We ran r2SCAN on orthorhombic TaTiIr$_{10}$ (space group No. 51) (periodic 2/2 multilayer) and found that its volume per atom is 15 Å3/atom.